Computed values

BaSrAu2As2 in P-3m1 / r²SCAN+rVV10 / E_f -1.07 eV/atom
CaFe2SiC in Cmcm / r²SCAN / bulk modulus B_0 115 GPa